DFT results

crystal & space group & system & functional & remark & result \\
\hline
Aurivillius-phase strontium bismuth tantalum oxide & Cmc21, orthorhombic & vanadium dopant on a tantalum site, growth conditions giving the lowest defect formation energy & r2SCAN with HSE06 band edges & further charges may be stable & ΔE_f(q = +2) with the Fermi energy at the VBM -0.93 eV; ΔE_f(q = 0) with the Fermi energy at the VBM 0.91 eV \\
Hf2ON2 & I4/mmm & C on N's site, in the growth that favours it most & r2SCAN with HSE06 band edges & - & ΔE_f(q = +2) with the Fermi energy at the VBM 2.31 eV; ΔE_f(q = 0) with the Fermi energy at the VBM 2.94 eV; ΔE_f(q = -1) with the Fermi energy at the VBM 3.96 eV \\
Zn3BeO4 (zinc beryllium oxide) & Pmn21, orthorhombic & interstitial zinc, growth conditions giving the lowest defect formation energy & r2SCAN with HSE06 band edges & further charges may be stable & ΔE_f(q = +2) with the Fermi energy at the VBM -2.04 eV; ΔE_f(q = +1) with the Fermi energy at the VBM 1.23 eV \\
Nb2P4O15 & P21, monoclinic & chlorine dopant on an oxygen site, 2a (0.16, 0.21, 0.32), allowed μ_i giving the lowest defect ΔH_f & r2SCAN with HSE06 band edges & further charges may be stable & ΔE_f(q = 0) with the Fermi energy at the VBM 0.81 eV \\
fluoborite (Mg3(BO3)F3) & - & oxygen-on-fluorine antisite defect, growth conditions giving the lowest defect formation energy & r2SCAN with HSE06 band edges & - & ΔE_f(q = 0) with the Fermi energy at the VBM 1.66 eV; ΔE_f(q = -1) with the Fermi energy at the VBM 5.04 eV \\
Bi14Mo5O36 (bismuth molybdenum oxide) & C2, monoclinic & tin dopant on a bismuth site, 4c position, (x, y, z) = (0.24, 0.0, 0.81), growth chemical potentials minimizing the defect's E_form & r2SCAN with HSE06 band edges & - & ΔE_f(q = +1) with the Fermi energy at the VBM -0.72 eV \\
K2LiAlH6 (potassium lithium aluminum hydride) & R-3m, rhombohedral & interstitial aluminum, in equilibrium with the host's decomposition products & r2SCAN with HSE06 band edges & - & ΔE_f(q = +3) with the Fermi energy at the VBM -2.84 eV; ΔE_f(q = +2) with the Fermi energy at the VBM -0.45 eV \\
Sr3P6O6N8 & P-3 & N on O's site, in equilibrium with the phases into which the crystal would decompose & r2SCAN with HSE06 band edges & - & ΔE_f(q = 0) with the Fermi energy at the VBM 2.51 eV; ΔE_f(q = -1) with the Fermi energy at the VBM 3.86 eV \\
magnesium orthovanadate & R-3m, rhombohedral & nickel dopant on a magnesium site, growth conditions giving the lowest defect formation energy & r2SCAN with HSE06 band edges & - & ΔE_f(q = +1) with the Fermi energy at the VBM -1.30 eV; ΔE_f(q = 0) with the Fermi energy at the VBM 0.08 eV \\
BiMgVO5 (bismuth magnesium vanadium oxide) & P21/c, monoclinic & lead dopant on a bismuth site, growth conditions giving the lowest defect formation energy & r2SCAN with HSE06 band edges & - & ΔE_f(q = +1) with the Fermi energy at the VBM 0.09 eV \\
BaZnAsF & P4/nmm, tetragonal & promethium dopant on a barium site, growth conditions giving the lowest defect formation energy & r2SCAN with HSE06 band edges & further charges may be stable & ΔE_f(q = +1) with the Fermi energy at the VBM -0.22 eV; ΔE_f(q = 0) with the Fermi energy at the VBM 0.77 eV \\
ZnTi(BO3)2 & P21/c & Al on Zn's site, in the growth that favours it most & r2SCAN with HSE06 band edges & further charges may be stable & ΔE_f(q = 0) with the Fermi energy at the VBM -0.01 eV \\
HfSnO4 (hafnium tin oxide) & Cmmm, orthorhombic & hafnium-on-tin antisite defect, growth conditions giving the lowest defect formation energy & r2SCAN with HSE06 band edges & - & ΔE_f(q = 0) with the Fermi energy at the VBM 0.25 eV \\
magnesium pyrovanadate & P-1, triclinic & lithium dopant on a magnesium site, 2i, frac. coords. 0.01 0.29 0.08, growth conditions minimizing the defect's E_form & r2SCAN with HSE06 band edges & further charges may be stable & ΔE_f(q = +3) with the Fermi energy at the VBM -0.58 eV; ΔE_f(q = +2) with the Fermi energy at the VBM -0.38 eV \\
Mg2Al2Se5 (magnesium aluminum selenide) & P-3m1, trigonal & manganese dopant on a magnesium site, growth conditions giving the lowest defect formation energy & r2SCAN+rVV10 with HSE06 band edges & - & ΔE_f(q = +3) with the Fermi energy at the VBM -0.10 eV; ΔE_f(q = +2) with the Fermi energy at the VBM -0.66 eV; ΔE_f(q = +1) with the Fermi energy at the VBM -0.45 eV; ΔE_f(q = 0) with the Fermi energy at the VBM 0.11 eV \\
BaSi(PO4)2 & C2/m, monoclinic & interstitial silicon, growth conditions giving the lowest defect formation energy & r2SCAN with HSE06 band edges & - & ΔE_f(q = +2) with the Fermi energy at the VBM -0.42 eV \\
Sr2NF & Fd-3m & interstitial F, in the growth that favours it most & r2SCAN with HSE06 band edges & further charges may be stable & ΔE_f(q = 0) with the Fermi energy at the VBM 0.92 eV; ΔE_f(q = -1) with the Fermi energy at the VBM 1.58 eV \\
thoreaulite (SnTa2O6) & - & interstitial tantalum, growth conditions giving the lowest defect formation energy & r2SCAN with HSE06 band edges & - & ΔE_f(q = +3) with the Fermi energy at the VBM -0.34 eV \\
rhombohedral lanthanum oxide fluoride & R-3m, rhombohedral & interstitial fluorine, growth conditions giving the lowest defect formation energy & r2SCAN with HSE06 band edges & - & ΔE_f(q = +1) with the Fermi energy at the VBM 0.04 eV \\
strontium yttrate & Fd-3m, cubic & nitrogen dopant on an oxygen site, growth conditions giving the lowest defect formation energy & r2SCAN with HSE06 band edges & - & ΔE_f(q = +2) with the Fermi energy at the VBM -0.16 eV \\
Hf3O3N2 & Cmcm, orthorhombic & chromium dopant on a hafnium site, Wyckoff position 8f (0, 0.14, 0.56), at the chemical potential limit most favorable to the defect & r2SCAN with HSE06 band edges & - & ΔE_f(q = +2) with the Fermi energy at the VBM 0.68 eV; ΔE_f(q = +1) with the Fermi energy at the VBM 1.44 eV; ΔE_f(q = 0) with the Fermi energy at the VBM 2.61 eV; ΔE_f(q = -1) with the Fermi energy at the VBM 4.34 eV; ΔE_f(q = -2) with the Fermi energy at the VBM 7.93 eV \\
zincblende GeSi & - & gadolinium dopant on a silicon site, growth conditions giving the lowest defect formation energy & r2SCAN with HSE06 band edges & - & ΔE_f(q = +1) with the Fermi energy at the VBM 3.58 eV; ΔE_f(q = 0) with the Fermi energy at the VBM 3.89 eV \\
Bi2O2(SO4) & C2/c, monoclinic & interstitial oxygen, growth conditions giving the lowest defect formation energy & r2SCAN with HSE06 band edges & - & ΔE_f(q = +2) with the Fermi energy at the VBM 1.41 eV \\
Ni2Sc2O7 (nickel scandium oxide) & Fd-3m, cubic & hafnium dopant on a scandium site, in equilibrium with the host's decomposition products & r2SCAN with HSE06 band edges & further charges may be stable & ΔE_f(q = +1) with the Fermi energy at the VBM -1.29 eV; ΔE_f(q = 0) with the Fermi energy at the VBM 0.68 eV \\
Sr2PO3N & Pnma, orthorhombic & nitrogen-on-oxygen antisite defect, Wyckoff position 8d at (0.23, 0.53, 0.33), chemical potential limit that minimizes the defect formation energy & r2SCAN with HSE06 band edges & - & ΔE_f(q = 0) with the Fermi energy at the VBM 1.46 eV \\
Ba3Sr4O7 & Immm & K on Ba's site, site 4i at 0 0 0.15, in the growth that favours it most & r2SCAN with HSE06 band edges & - & ΔE_f(q = 0) with the Fermi energy at the VBM 0.62 eV; ΔE_f(q = -1) with the Fermi energy at the VBM 1.21 eV \\
Sr2Bi2O2S3 & C2/m & Eu on Bi's site, in the growth that favours it most & r2SCAN with HSE06 band edges & - & ΔE_f(q = 0) with the Fermi energy at the VBM 0.71 eV \\
Ag2Zr(SeO3)2F2 & Cmce, orthorhombic & niobium dopant on a zirconium site, in equilibrium with the host's decomposition products & r2SCAN with HSE06 band edges & further charges may be stable & ΔE_f(q = +1) with the Fermi energy at the VBM -0.62 eV; ΔE_f(q = 0) with the Fermi energy at the VBM 1.70 eV; ΔE_f(q = -1) with the Fermi energy at the VBM 3.99 eV \\
MgZn7O8 (magnesium zinc oxide) & Cm, monoclinic & chlorine dopant on an oxygen site, 2a (0.28, 0, 0.67), allowed μ_i giving the lowest defect ΔH_f & r2SCAN with HSE06 band edges & further charges may be stable & ΔE_f(q = 0) with the Fermi energy at the VBM 0.90 eV \\
MgZn3S4 & P-43m & Zn on S's site, in the growth that favours it most & r2SCAN with HSE06 band edges & further charges may be stable & ΔE_f(q = +4) with the Fermi energy at the VBM -1.03 eV; ΔE_f(q = +3) with the Fermi energy at the VBM -0.85 eV \\
lutetium orthotantalate & I41/a, tetragonal & interstitial tantalum, growth conditions giving the lowest defect formation energy & r2SCAN with HSE06 band edges & further charges may be stable; From another starting structure this defect rearranged the whole cell, so a lower form exists, its energies are upper limits, and its levels may be wrong & ΔE_f(q = +1) with the Fermi energy at the VBM 0.57 eV \\
Ba2Mg3F10 (barium magnesium fluoride) & C2/m, monoclinic & barium-on-magnesium antisite defect, 4i, frac. coords. 0.43 0 0.55, growth conditions minimizing the defect's E_form & r2SCAN with HSE06 band edges & - & ΔE_f(q = +1) with the Fermi energy at the VBM -0.59 eV; ΔE_f(q = 0) with the Fermi energy at the VBM 2.15 eV \\